With DFT (r2SCAN), we obtain for InGaMgO4 (space group R3m, #160) a volume of 12 Å³/atom.
With HSE06@PBE, we obtain for the (100) surface plane of alpha-cadmium sulfate (13.0 Å film) an electron affinity of 4.1 eV.